Task: estimate the r2SCAN result for the point defect B_N (next to 1 Mo and 5 Ta) in Ta3MoN4 (#10) (1 in 16).
Answer: ΔE_sub 1.8 eV

Task: estimate the r2SCAN+D3(BJ) result for a neutral B vacancy in NbBSe (R-3m) (24-atom cell, from the pure elements).
Answer: E_f 2.5 eV

Q: What does MACE-MPA-0 (machine-learned potential) give for Ir2AlInO8 (#2)?
A: The E_form is -1.5 eV/atom.

Q: What does r2SCAN+D3(BJ) give for Nb3S4 (#164)?
A: The density of states within about 0.4 eV of the Fermi energy is 0.297 states/eV per atom.

Task: estimate the rVV10 result for a 2D sheet of AsSeCl (#12) (3 layers).
Answer: cleavage energy 0.4 J/m^2

Q: What does PBEsol give for the (110) LaYAgCu surface (#216) (12.7 Å film)?
A: The density of states within about 0.2 eV of the Fermi energy is 0.958 states/eV per atom.

Task: estimate the PBEsol result for the (100) BaMgAsF surface (#129) (6.5 Å film).
Answer: conduction band minimum below the vacuum level 2.7 eV

Task: estimate the PET-OMat-S (machine-learned potential) result for the point defect C_i⁰ in ScZnGaAl (#47) (32-atom cell, from the pure elements).
Answer: E_f 0.8 eV